First-principles data

Task: estimate the r2SCAN result for Sc4B3Bi [Cmme, no. 67].
Answer: volume 17.0 Å3/atom

Task: estimate the PBEsol result for Co2ThSi2 [I4/mmm, no. 139].
Answer: volume 15.2 Å3/atom